{"compound": "hexagonal AsCo6MgP3", "space_group": "P-6m2, No. 187", "method": "DFT-PBEsol", "DOS near EF (about ±0.4 eV) [states/eV per atom]": 0.612}